Calculated properties

formula & system & method & remark & result \\
\hline
bare Cu(111) & reaction C2H5O* → C2H4O + H* at a full inhibitor layer of ethanol (bound by EtOH → C2H5O* + ½ H2; 4.7 per nm²), 1.48 nm² cell & r2SCAN+rVV10 & this method missed its lab check on layers' densities and losses & ΔE‡ 1.10 eV; energy of reaction to the adsorbed products 0.74 eV; energy change of reaction, with the gaseous product released from the surface 1.18 eV; energy of desorption of the volatile product 0.44 eV \\
α-cristobalite SiO$_2$(101) terminated by 4.9 non-geminal single silanol groups per nm² & reaction Hf-O-H* + LaCp3 → Hf-O-La(C5H5)2* + CpH (next cycle's ligand exchange; following O-H* + HfCl4 → O-HfCl3* + HCl and then O-HfCl3* + H2O → O-HfCl2(OH)* + HCl and then O-HfCl2(OH)* + H2O → O-HfCl(OH)2* + HCl and then O-HfCl(OH)2* + H2O → O-Hf(OH)3* + HCl; the grafted Hf is bonded to one O and one OH of the surface), 1.63 nm² cell & r2SCAN+rVV10 & this method missed its lab check on barriers & barrier height referenced to the adsorbed state 0.71 eV; TS energy vs. separated reactants -0.81 eV; ΔE‡_rev (adsorbed products) 0.55 eV; maximum uphill energy along the full pathway through desorption, from any state to any later one 1.25 eV \\
H-terminated Si$_{0.5}$Ge$_{0.5}$(001)-(2×1), pseudomorphically strained to Si (−2.0%) & reaction GeH4(g) + H* → GeH3* + H2(g) (exchange with a surface group; the molecule's Ge atom gives one of its own H atoms to the leaving group, and takes the surface's) at a surface Si atom, 2.36 nm² cell & ωB97M-V//r2SCAN+rVV10 with a CCSD(T) cluster correction & not checked against measurements; a lower path may exist; one random arrangement of the alloy & barrier height referenced to the adsorbed state 2.23 eV; TS energy vs. separated reactants 1.96 eV; ΔE‡_rev (adsorbed products) 2.31 eV; maximum uphill energy along the full pathway through desorption, from any state to any later one 2.23 eV \\
F-terminated Si(111) with one F per top-layer Si atom & etch step (*Si)3SiF + H(g) → (*Si)2SiHF + *Si• (H• breaking the Si-Si back bond), 1.15 nm² cell & HSE06-D3(BJ)//r2SCAN+rVV10 with a ωB97M-V cluster correction & r2SCAN+rVV10 missed its lab check on barriers; semilocal DFT tends to lower or remove radicals' barriers; the saddle may be that of another motion & E(TS) − E(adsorbed state) 0.06 eV; E$_{TS}$ relative to the separated reactants 0.07 eV; highest overall barrier between any state and a later state on the energy profile 0.07 eV \\
amorphous Al2O3 with 7.2 OH per nm², carrying the product of MoF6 → MoF5* + F* (with one of the surface's O pulled off it and onto the Mo in the product's settled form, so that the unit has no bond to the surface) & reaction MoOF5* + H2 → MoHF5(OH)*, 1.11 nm² cell & ωB97M-V//r2SCAN+rVV10 & not checked against measurements; one patch of a glass that a learned potential made; the precursor's own reaction is doubtful; the slab has a lower form & surface reaction barrier starting from the adsorbed state 2.54 eV; apparent activation energy relative to the separated reactants 2.41 eV; ΔE$_{rxn}$ (separated reactants → adsorbed products) 1.12 eV \\
pristine Co(0001) & reaction MoF6 → MoF5* + F*, 0.84 nm² cell & rev-vdW-DF2//r2SCAN+rVV10 & r2SCAN+rVV10 missed its lab check on barriers & surface reaction barrier starting from the adsorbed state 0.70 eV; apparent activation energy relative to the separated reactants -0.52 eV \\
W(110) bearing 0.9 terrace F per nm² & etch step *W + *F → WF(g) (the W is an adatom, and takes F from the terrace), 1.13 nm² cell & r2SCAN+rVV10 & not checked against measurements; a higher saddle may lie on the way; the saddle may be that of another motion & E$_{act}$ 0.40 eV \\
amorphous WO$_3$ with 4.1 × 10¹⁴ OH/cm² (model of W native oxide) & reaction Hf(NMe2)4 → Hf(NMe2)3* + NMe2* (Hf(NMe2)4 = tetrakis(dimethylamido)hafnium), 1.46 nm² cell & HSE06-D3(BJ)//r2SCAN+rVV10 & r2SCAN+rVV10 missed its lab check on barriers; a lower path may exist; one patch of a glass that a learned potential made & surface reaction barrier starting from the adsorbed state 0.06 eV; apparent activation energy relative to the separated reactants -1.61 eV \\
hydroxylated m-HfO$_2$($\bar{1}$11) with 2.3 terminal OH and 2.3 μ-OH per nm² & etch step *Hf + *OH + HF(g) → *Hf-F + H2O(g) (HF turning OH into H2O), 1.31 nm² cell & rev-vdW-DF2//r2SCAN+rVV10 & not checked against measurements; a barrierless path may exist; a higher saddle may lie on the way; a lower path may exist; the saddle covers only a later part of the step & activation energy from the initial state 0.09 eV; E$_{TS}$ relative to the separated reactants -1.32 eV \\
4H-SiC(11$\bar{2}$0):H & reaction SiH2(g) + H* → SiH3* (insertion in a surface bond) at a surface Si atom, 1.07 nm² cell & HSE06-D3(BJ)//r2SCAN+rVV10 & not checked against measurements & barrier height referenced to the adsorbed state 0.09 eV; reverse reaction barrier 1.66 eV \\
Re(0001) bearing 1.0 terrace F per nm² & etch step *ReF5 + *F → ReF6(g) (the Re is an adatom, and takes F from the terrace), 1.05 nm² cell & r2SCAN+rVV10 & not checked against measurements; a higher saddle may lie on the way & E$_{act}$ 1.16 eV; barrier for the reverse step, starting from the adsorbed products 0.05 eV \\
otherwise H-covered Si(001)-2×1 & reaction Ge2H6(g) → GeH3* + GeH3* (dissociative adsorption; GeH3 goes to the Si atom and GeH3 to the P atom) at the two atoms of one dimer (bare Si and bare P), 2.36 nm² cell & HSE06-D3(BJ)//r2SCAN+rVV10 with a ωB97M-V cluster correction & r2SCAN+rVV10 missed its lab check on barriers & barrier height referenced to the adsorbed state 0.78 eV; TS energy vs. separated reactants 0.21 eV; energetic span δE, max(E$_j$ − E$_i$) with state j after state i 0.78 eV \\
α-phase AlF$_3$(11$\bar{2}$0) & ligand transfer F* + TiCl4 → Cl* + TiFCl3, which hands Cl to a top Al atom (originally bonded to 5 F), 1.39 nm² cell & HSE06-D3(BJ)//r2SCAN+rVV10 & r2SCAN+rVV10 missed its lab check on barriers; a higher saddle may lie on the way; a ligand has nearly transferred in the adsorbed state; a lower path may exist & E(TS) − E(adsorbed state) 0.48 eV \\
Cu$_2$O(100) slab with 5.6 bridge-bonded OH per nm² (native Cu oxide model) & reaction HfCl4 → HfCl3* + Cl* (with one of the surface's OH pulled off it and onto the Hf), 1.43 nm² cell & r2SCAN+rVV10 & this method missed its lab check on barriers; a lower path may exist & surface reaction barrier starting from the adsorbed state 0.58 eV; apparent activation energy relative to the separated reactants -1.23 eV \\
clean strained Ge(001)-(2×1), ε$_∥$ = −3.0% & reaction SiH4(g) → SiH3* + H* (dissociative adsorption) at the two atoms of one dimer (bare Ge and bare Ge), 2.41 nm² cell & HSE06-D3(BJ)//r2SCAN+rVV10 & r2SCAN+rVV10 missed its lab check on barriers & barrier height referenced to the adsorbed state 0.69 eV; TS energy vs. separated reactants 0.26 eV; reverse reaction barrier 1.85 eV; energetic span δE, max(E$_j$ − E$_i$) with state j after state i 0.69 eV \\
β-Si$_3$N$_4$(0001) slab capped with 6.0 NH$_2$/nm² and 6.0 NH/nm² & etch step (*N)2(*NH)Si(SH) + HF(g) → (*N)2SiF(SH) + *NH2 (HF breaking the Si-N back bond (to *NH)), 1.50 nm² cell & RPBE//r2SCAN+rVV10 & r2SCAN+rVV10 missed its lab check on barriers & E$_{act}$ (adsorbed reactants → TS) 2.29 eV; E$_{TS}$ (relative to separated reactants) 1.89 eV; E$_a$,rev (from an intermediate) 0.86 eV \\